Calculated properties

| Crystal | Symmetry | Case | Theory | Remark | Result |
|---|---|---|---|---|---|
| indium zinc oxide (amorphous, 1 In per 1 Zn) | - | O atom (bonded to 4 Zn; 3.34 Å from the defect) at an O vacancy (charge 0; the missing O was bonded to 1 In and 3 Zn; nearest metals In at 1.5 Å, Zn at 1.7 Å, Zn at 2.4 Å, Zn at 2.4 Å and In at 3.4 Å) | HSE06 on r²SCAN geometries | such values missed their lab check; a learned potential made the glass | ¹⁷O C_Q 2.67 MHz |
| MoCl5 on fluorinated m-ZrO2(-111), surface F density 18.0 × 10¹⁴ cm⁻² | - | molecularly adsorbed at 0.75 per nm² | r²SCAN+rVV10 | the surface is metastable, as it has a lower form; a bond of the surface opens | shortest Cl(adsorbate)-Zr(surface) bond length 2.55 Å; shortest Mo(adsorbate)-F(surface) bond length 2.12 Å; largest Mo-Cl bond length change, adsorbed minus free molecule 0.407 Å |
| a-InGaZnO (In:Ga:Zn = 3:1:2) | - | O atom (bonded to 2 In and 1 Zn; to 3 In and 1 Zn without the defect; 2.63 Å from the defect) at an O vacancy holding one H (charge -1; as H on metal; the missing O was bonded to 2 In and 2 Zn; nearest metals In at 1.3 Å, In at 1.7 Å, In at 2.8 Å, Zn at 3.8 Å and Ga at 3.8 Å) | HSE06 on r²SCAN geometries | such values missed their lab check; a learned potential made the glass; metals trap two of the electrons, and in HSE06 such forms are almost never as stable as charge +1 | ¹⁷O C_Q 5.48 MHz |
| one Re atom on free-standing monolayer 1T-SnS2 with two S vacancies, one in each face and as close as they can be | - | - | rev-vdW-DF2 on r²SCAN+rVV10 geometries | the same calculation in r2SCAN+rVV10 missed its lab check | energy at the most stable site relative to an adatom on the pristine sheet -0.94 eV |
| β-Si3N4(0001) surface with 6.0 NH2/nm² and 6.0 NH/nm² | - | reaction Hf-N-H* + WF6 → Hf-N-WF5* + HF (next cycle's ligand exchange; following N-H* + HfCl4 → N-HfCl3* + HCl and then N-HfCl3* + NH3 → N-HfCl2(NH2)* + HCl and then N-HfCl2(NH2)* + NH3 → N-HfCl(NH2)2* + HCl and then N-HfCl(NH2)2* + NH3 → N-Hf(NH2)3* + HCl; the grafted Hf is bonded to one N and two NH2 of the surface), cell cross-section 1.50 nm² parallel to the surface | transition-state theory on rev-vdW-DF2//r²SCAN+rVV10 | r2SCAN+rVV10 missed its lab check on barriers; other bonds change too | log10(k/s⁻¹) from an intermediate at 100 °C 3.0; log10(k/s⁻¹) from an intermediate at 200 °C 5.2; log10(k/s⁻¹) from an intermediate at 300 °C 6.7; log10(k/s⁻¹) from an intermediate at 400 °C 7.7 |
| exit-channel complex of the gas-phase BBr3 + Al(CH3)3 → BBr2CH3 + Al(CH3)2Br ligand exchange | - | singlet state | PBE0-D3(BJ)//ωB97X-D3(BJ) | not checked against measurements | enthalpy relative to the separated reactants at 298 K -175.3 kJ/mol |
| the reaction Si2H6* → 2 SiH3* on Mo/Si-terminated tetragonal MoSi2(110) | - | - | r²SCAN+rVV10//rev-vdW-DF2 | the same calculation in rev-vdW-DF2 missed its lab check; it probably has a faster way to split | transition-state energy referenced to the vapor-phase reactant -1.85 eV |
| WN | Pm-3m | Li_W center, element-rich limits at μ_i = μ_i(pure element) or where a vacancy formation energy reaches zero, other compounds neglected | r2SCAN | not checked against measurements | dissolution energy of Li from bulk Li (W-rich) 1.56 eV; dissolution energy of Li from bulk Li (N-rich) 0.60 eV |
| wurtzite GaN with Sc on 25% of the cation sites, with the dopants filling adjacent basal planes in turn | - | stress-free, Ga36Sc12N48 cell, lowest unconstrained path found for polarization reversal in 48 formula units | r2SCAN | not checked against measurements | polarisation switching barrier 81.5 meV per formula unit |
| α-cristobalite SiO2(101) with 4.9 single silanols per nm² | - | band of the O-H stretch of hydrogen-bonded OH bonded to Si (the higher in wavenumber of 2 such; one mode per cell) at the reacting site after the step O-H* + SiPh(OMe)3 → O-SiPh(OMe)2* + MeOH, 1.6 nm² cell | r²SCAN+rVV10 | such values missed their lab check in r2SCAN+rVV10; the product may have lower forms; rough for a hydrogen-bonded group | anharmonic frequency (Morse estimate) 3331 cm⁻¹ |
| isolated N adatom on clean β-Mo2N(001) | - | - | rev-vdW-DF2 | - | shortest adatom–Mo bond length at the global-minimum site 2.11 Å; vertical distance above the outermost atom of the clean surface, at the minimum-energy site 0.55 Å; QTAIM (Bader) charge at the minimum-energy site -1.25 e; abs(m_s) of the adatom from Hirshfeld partitioning, lowest-energy adsorption site 0.00 Bohr magnetons |
| LaF3(0001) | - | ligand transfer F* + SiCl4 → Cl* + SiFCl3, which hands Cl to a top La atom (originally bonded to 9 F; already with 2 Cl in place of as many F), 1.33 nm² cell | HSE06-D3(BJ)//r²SCAN+rVV10 | not checked against measurements; other bonds change too | energy of reaction between the separated reactants and the separated products -0.64 eV; reaction energy from the separated reactants to the adsorbed products, before desorption -1.39 eV; desorption energy of the volatile product 0.75 eV |